According to r2SCAN+rVV10, the 180° ferroelectric domain wall parallel to (100) in the polar orthorhombic (Pca2_1) phase of ZrO2 (with the tetragonal pattern reversed and the polar layers shifted by half a cell) has a mean bond length of Zr (inside a domain) of 2.160 Å, a mean bond length of Zr (at the wall) of 2.189 Å and a mean bond length of Zr (at the moving wall's transition state) of 2.193 Å.